First-principles data

Within PBEsol, Ta2TiWSi4 in Pmm2 (remark: without LO-TO splitting) is found to have a highest zone-center phonon frequency of 422 cm-1. CrPt5 in P-62m was studied in SevenNet-l3i5 (machine-learned potential) (remark: not the ground state; without LO-TO splitting), where its highest zone-center phonon frequency equals 172 cm-1. Within rVV10, WTaSe$_3$Te in P3m1, #156 (remark: without LO-TO splitting) is found to have a highest zone-center phonon frequency of 273 cm-1. Within r²SCAN, AlAg$_2$BS$_4$ in I$\bar{4}$, #82 (remark: without LO-TO splitting) is found to have a highest zone-center phonon frequency of 603 cm-1.